First-principles data

| crystal | symmetry | theory | total magnetic moment per atom [Bohr magnetons per atom] |
|---|---|---|---|
| K$_2$TiB$_2$O$_6$ | R$\bar{3}$m, No. 166 | r2SCAN+rVV10 | 0.0 |